Calculated properties

Task: estimate the WC result for V3Al (Pm-3n).
Answer: density of states within about 0.4 eV of the Fermi level 1.486 states/eV per atom and largest spin moment on one atom 0.000 μB

Task: estimate the LDA result for K2Li2TiS4 (P1).
Answer: formation energy -1.36 eV per atom